Simulation summary

At the hybrid DFT (HSE06) level, an O vacancy with added 2 H near the interface of amorphous HfO2 on amorphous InGa3Zn2O8 (0.2 Å into the amorphous HfO2 from interface 1) (remark: one site in one model; shallow levels aren't counted; the passivant doesn't stay bonded at the defect) shows a stable charge across the gap of amorphous InGa3Zn2O8 of 4 e.